Zn2SnO4 (P4122) with Zr on 3.12% of the Zn sites (7.7×10²⁰ cm⁻³), periodic array of neutral dopants, site beside 6 O, at the undoped r2SCAN lattice, site symmetry 2, no spin-orbit coupling by r2SCAN meta-GGA (remark: the same calculation in HSE06 missed its lab check; another form is close in energy, and other methods may prefer it) → εF − εv 3.340 eV, increase in the optical absorption threshold energy 1.327 eV, m*_opt (electrons) 0.481 m_e, bare free-carrier plasmon energy 2.10 eV